Simulation summary

With evGW0@r2SCAN, we obtain for SnS$_2$O$_8$ (C2/m) (at 2 GPa) a computed energy gap of 6.36 eV.
With HSE06+D3, we obtain for antimony pentachloride (P6$_3$/mmc) (at 0.5 GPa) a computed energy gap of 3.05 eV.